Calculated properties

RhCoAl2 [Fm-3m], (110) facet, slab thickness = 16.4 Å by WC -> calculated E_g 0.0 eV